Simulation summary

- Hf0.5Zr0.5O2:Sc (Pca2₁, 6.25% cation-site substitution, 1.56% of O sites vacant for charge balance), (001) film, -3% biaxial strain, one Hf15Zr15Sc2O63 SQS: r²SCAN+rVV10 Born effective charge Z* of Sc (average) 3.93 e, Born effective charge Z* of Hf (average) 5.22 e, Born effective charge Z* of Zr (average) 5.32 e, Born effective charge Z* of O (average) -2.63 e
- amorphous Al2O3 with 7.2 OH per nm², N atom (bonded to 2 C and Si, and to Al of the surface) of intact adsorbed SiMe3(NMe2), coverage 0.90 per nm²: r²SCAN ΔSCF on r²SCAN+rVV10 geometries (remark: its lab check passed, but had no case like this; one small patch, and a learned potential made the glass; the surface is metastable, as it has a lower form) nitrogen 1s ionisation energy referred to the adsorbate-free surface's vacuum level after calibration against a single measured line 404.90 eV
- Sr-substituted wurtzite Zn0.67Mg0.33O (8.33% cation-site substitution), zero stress, single Zn28Mg16Sr4O48 SQS, monodomain state: DFT-HSE06 (remark: not checked against measurements) elastic stiffness coefficient c11 (Voigt notation) 183 GPa, elastic stiffness coefficient c12 (Voigt notation) 105 GPa, elastic stiffness coefficient c13 (Voigt notation) 92 GPa, elastic stiffness coefficient c33 (Voigt notation) 169 GPa, elastic stiffness coefficient c44 (Voigt notation) 42 GPa
- amorphous ternary oxide containing indium and gallium in a mole ratio of 2 to 1, O atom (bonded to 2 In and 2 Ga at 1.86 to 2.44 Å), quenched structure 2, no defects: DFT-r2SCAN (remark: such values missed their lab check; a learned potential made the glass) ¹⁷O quadrupole coupling constant (C_Q) 2.59 MHz, asymmetry parameter η of the electric field gradient tensor 0.71
- low-cristobalite SiO2(101) (single-silanol coverage: 4.9 nm⁻²), band of the wag of NH2 bonded to Hf (mixed with the Hf-N stretch of NH2 bonded to Hf; one mode per cell) at the reacting site after the step O-HfCl3* + NH3 → O-HfCl2(NH2)* + HCl (earlier: HfCl4 binds at O-H and loses Cl as HCl), 1.6 nm² surface cell: r²SCAN+rVV10 (remark: not checked against measurements; the product may have lower forms; less sure, as it couples to atoms that were held) infrared band strength per cell for out-of-plane polarisation 32 km/mol
- pristine In–O bond near the a-SiO2/a-InGaZnO4 interface (structural model 2), 0.2 Å into the amorphous SiO2 from interface 2, total charge 0, reaction: In-O + H2 → In-H + H-O: r²SCAN+rVV10 (remark: one path at one site in one model; may include a change elsewhere in the stack; not checked against measurements) initial-state energy relative to the isolated neutral site and gas-phase H2 -0.12 eV, relative energy of the transition state (zero: separated neutral site and H2 gas molecule) 1.25 eV, FS energy referenced to the separated reactants, neutral site and gas-phase H2 1.10 eV
- single W atom on freestanding pristine monolayer 1H-TaS2: r²SCAN+rVV10 on rev-vdW-DF2 geometries (remark: this method missed its lab check; noisy, as this method makes the sheet falsely magnetic) depth of the deepest binding site below the free-atom energy (positive if bound) 5.89 eV, energy at the penetration transition state, referenced to the free atom -3.23 eV
- gas-phase dissociative electron attachment e⁻ + Ta(NEtMe)3 → Ta(NEtMe)2⁻ + NEtMe: B2GP-PLYP-D3(BJ)//ωB97X-D3(BJ) (remark: not checked against measurements; a ground state's spin is unsure; spin-contaminated) thermochemical threshold at 0 K 3.89 eV
- CH3N* → CH3* + N* on Ru(10-15): harmonic transition-state theory on optB88-vdW//rev-vdW-DF2 (remark: the same calculation in rev-vdW-DF2 missed its lab check on barriers) log10 of the rate constant of the forward reaction in s⁻¹ at 200 °C -0.2, log10 of the rate constant of the forward reaction in s⁻¹ at 300 °C 2.2, log10 of the rate constant of the forward reaction in s⁻¹ at 400 °C 3.9, log10(k_rev/s⁻¹) at 300 °C, per site at unit coverages -2.8
- Ag substituting for Si at the (110) twin boundary in MnP-type NiSi, 2.94 solute atoms per nm²: LAK + Landauer transport (remark: the same calculation in r2SCAN missed its lab check on pure metals' clean boundaries; may not be converged) increase in resistance-area product over the clean boundary 0.73 fΩ m², RA 1.91 fΩ m², mean electron reflection probability 53.4 %, area-normalized Landauer conductance 0.2792 ×10¹⁵ S/m²
- L12 Al3Zr, J ⟂ [10-1] within the (111) surface plane, single crystal, Fuchs-Sondheimer-type diffuse surfaces with p = 0: r²SCAN + a Boltzmann size-effect model (remark: not checked against measurements; its bulk resistivity comes from a calculation that missed its lab check) line resistivity at 295 K (5 nm CD, aspect ratio 1) 28.9 μΩ-cm, line resistivity at 295 K (10 nm CD, aspect ratio 1) 19.1 μΩ-cm, line resistivity at 295 K (20 nm CD, aspect ratio 1) 14.2 μΩ-cm
- gaseous MnI, name: manganese monoiodide: CCSD(T)//ωB97X-D3(BJ) (remark: not checked against measurements; probably a little low, as the bonds to iodine come out too short) E(neutral) − E(anion) with both at the neutral equilibrium geometry 1.44 eV, vertical photodetachment energy of the anion 1.80 eV
- gas-phase dissociative ionization e⁻ + Al(nPr)Cl → AlCl⁺ + nPr + 2 e⁻: B2GP-PLYP-D3(BJ)//ωB97X-D3(BJ) (remark: not checked against measurements) thermochemical threshold at 0 K 10.41 eV
- gas-phase reaction [InMe2(NMe2)]2 → 2 InMe2(NMe2): PBE0-D3(BJ) (remark: not checked against measurements) ΔH_diss at 298 K 193.8 kJ mol⁻¹, ΔS of reaction at T = 298 K and p = 1 bar 211 J/(mol K)
- CoCp(CO)2 adsorbed on Co/Si-terminated CoSi2(110): rev-vdW-DF2 (remark: this method missed its lab check) adsorption energy ΔE_ads (exothermic negative) -1.81 eV, formation energy (reference phases: Co(s), CH4(g), H2O(g), H2(g)) 7.94 eV
- fluorinated m-ZrO2(001), with 7.5 bridging F per nm², after adsorbing 5.6 HF per nm², 1.07 nm² supercell: r²SCAN+rVV10 (remark: a rebuilt layer, which a real surface needn't reach) vacuum-level shift ΔE_vac from the unmodified surface, with the slab-interior potential as reference -0.05 eV